Calculated properties

## low-density amorphous InGaZnO₄ (5.24 g/cm³), O atom (of a hydroxyl; neighbours Zn at 1.97 Å (which has 4 O), In at 2.12 Å (4 O), In at 2.49 Å (6 O); H at 0.975 Å; 0.97 Å from the defect) at interstitial H (charge +1; as a hydroxyl; nearest metals Zn at 2.4 Å, In at 2.6 Å, In at 2.9 Å, In at 3.1 Å and Ga at 3.2 Å)
r2SCAN results
remark: such values missed their lab check; a learned potential made the glass
NQCC C_Q for ¹⁷O: -6.35 MHz
electric field gradient asymmetry parameter: 0.50

## amorphous In-Ga-Zn oxide (In:Ga:Zn = 5:1:3), O atom (bonded to 3 In and 1 Zn; 3.40 Å from the defect) at an O vacancy (charge +2; the missing O was bonded to 3 In; nearest metals In at 2.3 Å, In at 2.6 Å, In at 2.6 Å, Zn at 2.9 Å and In at 2.9 Å)
LAK on r2SCAN geometries results
remark: such values missed their lab check; a learned potential made the glass
NQCC C_Q for ¹⁷O: -2.32 MHz

## amorphous phase of In-Ga-Zn-O with 1:3:2 cation stoichiometry, O atom (bonded to 2 In, 1 Ga and 1 Zn; 3.80 Å from the defect) at an O vacancy (charge 0; the missing O was bonded to 1 In, 1 Ga and 1 Zn; nearest metals Zn at 1.5 Å, Ga at 1.6 Å, In at 2.5 Å, Ga at 3.1 Å and Ga at 3.1 Å)
r2SCAN results
remark: such values missed their lab check; a learned potential made the glass; the sign means little, as η is near 1
NQCC C_Q for ¹⁷O: -2.94 MHz
electric field gradient asymmetry parameter: 0.92

## amorphous phase of In-Ga-Zn-O with 10:1:1 cation stoichiometry, O atom (bonded to 3 In; 3.24 Å from the defect) at interstitial H (charge -1; as H on metal; nearest metals Zn at 1.8 Å, In at 2.0 Å, In at 2.1 Å, Zn at 3.2 Å and In at 3.3 Å)
LAK on r2SCAN geometries results
remark: such values missed their lab check; a learned potential made the glass; usually not the lowest form at this charge
NQCC C_Q for ¹⁷O: 5.30 MHz